compound  space group  case  method  remark  work function [eV]
tungsten molybdenum carbide (WMoC)  P-3m1  (10-10) surface, 7.9 Å thick  DFT (r2SCAN)  -  3.8
RhPdNiAl  F-43m  (110) surface, 8.4 Å film  DFT (LDA)  -  5.2
Hf2Ru6C  Fm-3m  (111) surface, 13.7 Å film  DFT-PBEsol  -  4.9
MnNi2Al3  -  (110) film, about 8 Å thick, with Ga for the outermost Al  HSEsol  -  4.8
Ni-Au-Sn compound NiAu2Sn4  C2/m  (001) surface, 17.3 Å thick  r2SCAN+rVV10  -  4.6
TiPdZn2  F-43m  (110) surface, 6.5 Å film  DFT (r2SCAN)  -  4.3
Rh-Sn compound Rh2Sn  Pnma  (110) surface, 10.0 Å thick  rev-vdW-DF2  -  4.7
strontium iridium silicide (SrIrSi)  P4/nmm  (100) surface, 8.2 Å thick  DFT-PBEsol  -  3.2
Co-Pt compound CoPt5  Cmmm  (010) surface, 5.8 Å thick  DFT-PBEsol  -  5.6
MgLaPt4Al2  R-3m  (11-20) surface, 4.3 Å film  DFT (r2SCAN)  -  4.1
Ba-Mg-Ag compound BaMgAg  P4/nmm  (100) surface, 9.4 Å thick  hybrid DFT (HSE06)  -  2.7
Sb2Sc3Te  -  (010) surface slab, ~12 Å slab cut parallel to the {110} planes of the cubic parent structure  rVV10  -  4.2
LaYRuCu  F-43m  (110) surface, 4.9 Å film  DFT (r2SCAN)  -  2.7
niobium vanadium boride (NbVB)  I4/mmm  (001) surface, 6.5 Å thick  r2SCAN+D3(BJ)  -  3.5
lanthanum copper oxide (La4Cu2O)  I4/mmm  (100) surface, 12.3 Å thick  DFT-PBEsol  -  2.5
BaScP  P4/nmm  (101) surface, 7.8 Å film  DFT (LDA)  -  1.2
Ni-Cu compound Ni3Cu2  R-3m  (10-11) surface, 8.5 Å thick  DFT-PBEsol  -  4.8
copper phosphide (CuP2)  P2_1/c  (001) surface, 10.3 Å thick  PBEsol+D3(BJ)  -  5.3
Ru-Ni-Al compound Ru2Ni3Al5  Cmmm  (100) surface, 8.1 Å thick  r2SCAN+rVV10  -  4.9
PtAu3  -  (110) film, about 8 Å thick ({100} on the underlying cubic axes), with Ag for the outermost Au  MS-B86bl  -  4.4
Hf-Zr-Zn compound HfZrZn4  Immm  (100) surface, 4.3 Å thick  hybrid DFT (HSE06)  -  4.2
Ca-Tl compound CaTl3  Pm-3m  (111) surface, 22.0 Å thick  r2SCAN+SOC  -  3.6
hafnium bismuth telluride (HfBiTe)  R-3m  2D slab, thickness 1 layer  mBEEF  doubtful  4.9
Co-Ni-Cu compound CoNi3Cu2  P3m1  (11-20) surface, 3.7 Å thick  r2SCAN+rVV10  -  4.4
Ti4CSb2  I4/mmm  (001) surface, 21.0 Å film  DFT (r2SCAN)  -  3.7
Ti2FeIr  Fm-3m  (110) surface, 6.4 Å film  DFT (LDA)  -  4.3
chromium palladium oxide (CrPd2O6)  C2/m  2D slab, thickness 1 layer  r2SCAN+rVV10  -  7.7
AsP  P2/m  sheet, 3 layers  rVV10  -  4.5
scandium titanium germanide (ScTiGe4)  Amm2  (010) surface, 7.5 Å thick  DFT-PBEsol  -  4.3
Hf-Co-Zn compound Hf2Co2Zn  -  (010) surface slab, slab thickness of about 10 Å, indexed in the ordered cell, Co atoms nearest the surface replaced with Fe  hybrid DFT (HSE06)  doubtful  4.1
Mg-Ga compound MgGa2  -  (0001) surface slab, ca. 10 Å thick, outermost gallium exchanged for aluminum  rVV10  -  4.3
hafnium silicide (Hf2Si)  I4/mcm  (100) surface, 13.0 Å thick  DFT-PBEsol  -  3.0